Formula; Symmetry; Theory; Result
Hg2CdMnO6; P-1; r2SCAN+U; "mean Bader charge (Hg) 1.06 e; mean Bader charge (Cd) 1.41 e; mean Bader charge (Mn) 2.02 e; mean Bader charge (O) -0.92 e"
ZrNbFe4; F-43m; DFT (r2SCAN); "mean Bader charge (Zr) 1.43 e; mean Bader charge (Nb) 0.73 e; mean Bader charge (Fe) -0.54 e"
Sn2RuSc; I4/mmm; DFT (r2SCAN); "mean Bader charge (Sc) 1.53 e; mean Bader charge (Ru) -1.05 e; mean Bader charge (Sn) -0.24 e"
TiLiKSe3; C2/c; r2SCAN+rVV10; "mean Bader charge (K) 0.83 e; mean Bader charge (Li) 0.89 e; mean Bader charge (Ti) 1.72 e; mean Bader charge (Se) -1.15 e"
ZrInTlBr6; P-31c; r2SCAN+rVV10; "mean Bader charge (Tl) 0.73 e; mean Bader charge (In) 0.79 e; mean Bader charge (Zr) 2.25 e; mean Bader charge (Br) -0.63 e"
PdNiY; Imma; DFT (r2SCAN); "mean Bader charge (Y) 1.57 e; mean Bader charge (Ni) -0.54 e; mean Bader charge (Pd) -1.04 e"
TaMnS4; P2/m; r2SCAN+rVV10; "mean Bader charge (Mn) 1.33 e; mean Bader charge (Ta) 2.16 e; mean Bader charge (S) -0.87 e"
AlGa3Zn; P-1; DFT (r2SCAN); "mean Bader charge (Zn) -0.07 e; mean Bader charge (Ga) -0.27 e; mean Bader charge (Al) 0.88 e"
SnInSc4N2; P-6m2; DFT (r2SCAN); "mean Bader charge (Sc) 1.59 e; mean Bader charge (In) -1.16 e; mean Bader charge (Sn) -1.13 e; mean Bader charge (N) -2.04 e"
Zn3FrF9; P6/mmm; DFT (r2SCAN); "mean Bader charge (Fr) 0.96 e; mean Bader charge (Zn) 1.71 e; mean Bader charge (F) -0.68 e"
CaLa2MgRu; P4/mmm; DFT (r2SCAN); "mean Bader charge (Ca) 0.84 e; mean Bader charge (La) 0.72 e; mean Bader charge (Mg) 0.88 e; mean Bader charge (Ru) -2.97 e"
C2H7GdO8S; P-1; r2SCAN+rVV10; "mean Bader charge (Gd) 2.33 e; mean Bader charge (H) 0.40 e; mean Bader charge (C) 0.80 e; mean Bader charge (O) -1.35 e; mean Bader charge (S) 4.09 e"